Task: estimate the LAK result for Y3Os (Pnma) (structure optimized with r2SCAN, axes chosen so that b > a > c).
Answer: product of bulk resistivity and electron mean free path for current along a, with constant mean free path 37.6 ×10⁻¹⁶ Ω m², ρ₀λ product along b (constant mean free path approximation) 32.2 ×10⁻¹⁶ Ω m², resistivity–mean free path product for transport along c, constant-λ approximation 30.1 ×10⁻¹⁶ Ω m² and ρ×λ figure of merit (constant mean free path, from the isotropic average of the conductivity tensor) 33.0 ×10⁻¹⁶ Ω m²

Q: What does r2SCAN + Landauer transport give for 2 atomic planes of hcp Ti(0001) sandwiched between two fcc Rh(111) electrodes (written from the bottom layer up, lattice-matched with 16:13:16 surface cells, strains up to 1%, close-packed rows misoriented by 14° at the lower interface and 14° at the upper, upper lead a twin of the lower) (remark: this method missed its lab check on sharp joins of pure metals; an idealized interface; a lower structure may exist)?
A: The ASR (area-specific resistance) is 1.35 fΩ m², the mean electron reflectivity is 75.0 % and the specific Landauer conductance (per unit area) is 0.5548 ×10¹⁵ S/m².

Q: What does HSE06-D3(BJ)//r2SCAN+rVV10 give for the reaction [C2H3O2]* + Zr(NMe2)4 → NMe2* + [C2H3O2]Zr(NMe2)3 (Zr(NMe2)4 = tetrakis(dimethylamido)zirconium) at a full inhibitor layer of acetic acid (bound by AcOH + OH* → C2H3O2* + H2O; 3.4 per nm²), less one molecule per cell, on amorphous SiO2 with 4.1 OH/nm² (in-plane cell area 1.45 nm²) (remark: not checked against measurements; an unconfirmed saddle; one patch of a glass that a learned potential made; the slab has a lower form)?
A: The ΔE_TS (vs. separated reactants) is -0.56 eV and the E_a from the adsorbed state is 0.35 eV.

Q: What does HSE06 on r2SCAN geometries give for Mn on Ga's site at the threading edge (a-type) dislocation in GaN (P63mc) (Burgers vector 1/3⟨11-20⟩, line along [0001], glide plane (1-100), core structure: 5/7 ring, one defect per 10.4 Å of line) (remark: the same calculation in r2SCAN missed its lab check in Si)?
A: The defect–dislocation binding energy (>0 attractive), Fermi level 51% up the band gap, core charge +1, bulk charge -1 is 1.15 eV, the dislocation binding energy of the defect with charge +1, positive if attractive is 1.96 eV and the dislocation binding energy of the defect with charge -1, positive if attractive is 0.94 eV.

Task: estimate the vdW-DF2 result for Hf(NEtMe)4 adsorbed on bare Ru(0001) (coverage 0.63 per nm², intact).
Answer: shortest bond from adsorbate Hf to surface Ru 3.02 Å

Task: estimate the rev-vdW-DF2 result for Mo(PhEt) adsorbed on Mo(110) precovered with 8.0 O per nm² (1.12 nm² cell, PhEt: ethylbenzene) (remark: this method missed its lab check on clean surfaces; it binds differently on the clean surface).
Answer: shift in adsorption energy vs. the clean surface (positive if weaker) 0.99 eV

Task: estimate the HISS result for O-site vacancy in amorphous quaternary In–Ga–Zn–O, In:Ga:Zn = 4:1:1 (174-atom model no. 1, E_F = E_CBM, chemical potential from ½O2) (remark: a learned potential made the glass; not checked against measurements; corrected for the glass's own relaxation).
Answer: E_f at the most stable site (q = +2) 1.82 eV

Q: What does harmonic transition-state theory on RPBE//rev-vdW-DF2 give for the reaction Al(N(CH3)2)(CH3)* → Al(N(CH3)2)* + CH3* on Al/Sc-terminated Al3Sc(111)?
A: The log₁₀ of the forward rate constant k_f (s⁻¹) at 200 °C is 0.7, the log₁₀ of the forward rate constant k_f (s⁻¹) at 300 °C is 2.9, the log₁₀ of the forward rate constant k_f (s⁻¹) at 400 °C is 4.4 and the 300 °C reverse rate constant per site at unit coverages, log10(k/s⁻¹) is 5.5.

Task: estimate the harmonic transition-state theory on optB88-vdW//rev-vdW-DF2 result for the dissociation of Mo(NH2)(HF)F5* into Mo(NH2)F5* and HF* on Mo/N-terminated β-Mo2N(001) (remark: the same calculation in rev-vdW-DF2 missed its lab check on barriers).
Answer: log₁₀ of the forward rate constant k_f (s⁻¹) at 200 °C 11.5, log₁₀ of the forward rate constant k_f (s⁻¹) at 300 °C 11.8, log₁₀ of the forward rate constant k_f (s⁻¹) at 400 °C 11.9 and 300 °C reverse rate constant per site at unit coverages, log10(k/s⁻¹) 9.7

Task: estimate the B3LYP-D4/C-PCM result for the second transition state in the aqueous cleavage of the Si-Ge bond of Si(GeH3)(OH)2-GeH3 (a cluster model of SiGe) by HF2⁻ with NH4⁺ (3 further explicit waters, etchant at 1 mol/L, its parts already together, associative path; at this point: Si-Ge breaks).
Answer: Si–Ge distance to the leaving group 3.041 Å and imaginary frequency magnitude 95 cm-1

Q: What does LAK on r2SCAN geometries give for an O atom (bonded to 2 In, 1 Ga and 1 Zn at 1.87 to 2.43 Å) in low-density amorphous InGaZnO4 (5.53 g/cm³) (sample 4, generated by quenching, no defect introduced) (remark: such values missed their lab check; a learned potential made the glass)?
A: The nuclear quadrupole coupling constant C_Q of ¹⁷O is -2.59 MHz.

Task: estimate the HSE06 result for a Ga-on-As antisite defect in cubic GaAs (charge -1, spin 1/2, about C3v symmetry, nucleus: Ga with 4 As at 2.46 Å, 6.23 Å from the atom with the most spin, mean of 3 alike) (remark: the isotropic part lacks core polarization).
Answer: ⁶⁹Ga isotropic hyperfine coupling 37.8 MHz and Ga-69 dipolar hyperfine constant A_dip (A∥ = A_iso + 2A_dip) 5.90 MHz